## TaNb₆Al (Pmm2, no. 25)
anisotropic Eliashberg theory in r²SCAN results
superconducting temperature by anisotropic Eliashberg theory in r2SCAN: 4.5 K

## Li₄IrN₂ (P6₃/mmc, no. 194)
anisotropic Eliashberg theory in r²SCAN results
superconducting temperature by anisotropic Eliashberg theory in r2SCAN: 0.0 K